Computed values

Q: What does r2SCAN, static, by perturbation theory give for ScSbO3 (R3m)?
A: The powder-averaged static d is 5.29 pm/V and the largest static d for like polarisations is 6.97 pm/V.

Q: What does r2SCAN, static, by perturbation theory give for LiCdBS3 (P31)?
A: The powder-averaged static d is 13.59 pm/V and the largest static d for like polarisations is 18.96 pm/V.

Task: estimate the r2SCAN, static, by perturbation theory result for TcLuSrH6 (P6_3mc, No. 186).
Answer: powder-averaged static d 17.52 pm/V and largest static d for like polarisations 19.95 pm/V

Task: estimate the r2SCAN, static, by perturbation theory result for CsSbAsF7 (P1, No. 1).
Answer: powder-averaged static d 1.56 pm/V and largest static d for like polarisations 3.07 pm/V